At the HSE06 level, the Os(Ga) defect in ZnGaInO4 (space group P2/m, no. 10) (Ga and Zn ordered in rows, charge +3, spin 1, about Cs symmetry, nucleus: In with 6 O at 2.14 to 2.39 Å, 3.72 Å from the atom with the most spin) shows a quadrupolar coupling constant CQ of ¹¹⁵In of 239 MHz, a ηQ of 0.45, a Voronoi spin population of the atom of 0.003 electrons, a PAW-sphere p spin population of the atom of 0.001 electrons and an integrated d spin density inside the atomic PAW sphere of 0.002 electrons.
At the DD-PBE0 on HSE06 geometries level, a V(O)-V(In) pair in bixbyite In2O3 (charge 0, spin 1/2, on the In site with 6 O at a mean 2.19 Å, about C1 symmetry, nucleus: In with 6 O at 2.05 to 2.28 Å, 2.28 Å from the atom with the most spin) (remark: this charge is never the stable one; the sign means little, as η is near 1) shows a quadrupolar coupling constant CQ of ¹¹⁵In of 204 MHz.